parallel bilayer of InSe in AbbA AbbA stacking, under a vertical pressure of 4 GPa, sites lettered from the bottom, anions in capitals by optB86b-vdW (remark: not checked against measurements; sensitive to the choice of valence shells) => energy (enthalpy) relative to AbbA BccB stacking 352.49 meV per unit cell, perpendicular distance between facing atomic planes of neighbouring layers 3.298 angstrom